DFT results

Rh2CdIn3 (Fmmm) / DFT-PBEsol / density of states within about 0.4 eV of the Fermi level 0.434 states/eV per atom / shear modulus (Hill average) 48.67 GPa / Young's modulus (Hill average) 127.1 GPa / highest zone-centre vibration of the computed cell 237.9 cm⁻¹ / energy of mixing from RhIn2 and RhCd2 in the I4/mcm structure -23.31 meV/atom / Poisson's ratio (Hill average) 0.306
Mn2AlGe (I4mm), at the lattice parameters of Mn2GaGe / DFT-r2SCAN (remark: doubtful: the cells may be in different spin or electronic states, so their differences needn't come from the stated change) / density of states within about 0.2 eV of the Fermi level 0.742 states/eV per atom / mean Fermi velocity 1.747 10⁵ m/s
YTaN2 (P63/mmc) / PET-OMat-S (machine-learned potential) / volume 12.2 Å³/atom
Cu2CdSnTeS3 (Cm) / HISS / volume 23.3 Å³/atom
Ca2Au2AsBi (P3m1) / DFT-HSE06 / formation energy -0.79 eV/atom
ZrSnPtS6 (P3m1) / rVV10 / lowest optical phonon at the zone centre (negative if imaginary) 25.85 cm⁻¹
chalcopyrite silver gallium selenide, +1.6% uniaxial strain parallel to [110] / DD-r²SCANH / calculated band gap 1.55 eV [observed: unstrained AgGaSe2 (chalcopyrite, I-42d): band gap = 1.8 eV (298 K)]
ordered Li0.5Na0.5Cl (I-42d) / PBEsol+D3(BJ) / calculated smallest direct gap 5.094 eV
MgPb2SnSeS3 (Pm) / SCAN / volume 24.5 Å³/atom
ordered Y3ZnAl0.5In1.5 (I4mm) / DFT-HSE06 / volume 24.8 Å³/atom
PtPd2Si2 (P4/mbm) / DFT-PBEsol / lowest optical phonon at the zone centre (negative if imaginary) 64.31 cm⁻¹
CuAu2In (P4/mmm) / DFT-r2SCAN / resistivity times mean free path, ρλ (in the basal plane) 9.227 10⁻¹⁶ Ω m² / resistivity times mean free path, ρλ (along c) 8.675 10⁻¹⁶ Ω m²
AuGaTe2 (I-42d) / DFT-r2SCAN (remark: without LO-TO splitting) / highest zone-center phonon 198 cm-1
K2InI5 (C2) / DFT-PBEsol / bulk modulus 7 GPa
HfZr3CN3 (Pm-3m) / DFT-HSE06 / Poisson's ratio (Hill average) 0.216 / longitudinal speed of sound in a polycrystal 7.728 km/s / transverse speed of sound in a polycrystal 4.651 km/s / elastic Debye temperature 668.2 K
ordered Ga0.75Al0.25P (P-4m2), +0.75% (001) biaxial strain / DFT-r2SCAN / strain normal to the (001) plane -0.666 %
AlGa (Cm) / vdW-DF3-opt2 / density of states within about 0.4 eV of the Fermi level 0.275 states/eV per atom
Hf3Co2Cu (P4/mmm) / LAK / density of states within about 0.2 eV of the Fermi level 0.820 states/eV per atom
Cu2ScAlSe4 (I-42m) / DFT-r2SCAN (remark: without LO-TO splitting) / highest zone-center phonon 352 cm-1
KO3Cl phase I / DFT-PBEsol / elastic Debye temperature 245.7 K
ordered RbHg0.5Zn0.5F3 (Fm-3m) / DFT-r2SCAN (remark: doubtful) / hole mass (harmonic mean over directions) 0.965 m_e
ordered BaS0.5Te0.5 (P4/mmm) / DFT-PBEsol / energy relative to the R-3m structure 60.61 meV/atom
magnesium metavanadate (C2/m), -0.8% (010) biaxial strain / DFT-r2SCAN / lowest optical phonon at the zone centre (negative if imaginary) 110.4 cm⁻¹
BaLa2ZnTe5 (I4/mcm) / B3LYP / calculated band gap 1.32 eV